Within a mean-field microkinetic model on r2SCAN+rVV10//rev-vdW-DF2 (worse than guessing on published processes), thermal ALD of TiSi2 on Si-terminated C54-TiSi2(111) from Ti(CH3CH(CH3)O)4, then SiH4, then H2 (doses: 10 Pa for 2 s then 100 Pa for 10 s then 100 Pa for 10 s, with 5 s purges) (remark: this model missed its lab check; the model has no sink for the precursor's carbon, so any that stays limits growth; saturation is unsure, as dense layers rebuild the surface; no growth of TiSi2, with solid SiC favoured; that may be false, as this functional puts deposition too far uphill; not yet steady) is found to have a net GPC (Si, 100 °C) of 0.0077 atoms/nm², a net GPC (Ti, 100 °C) of 0.00 atoms/nm², a net GPC (Si, 200 °C) of 0.020 atoms/nm², a net GPC (Ti, 200 °C) of 0.010 atoms/nm², a net GPC (Si, 400 °C) of 0.034 atoms/nm² and a net GPC (Ti, 400 °C) of 0.017 atoms/nm².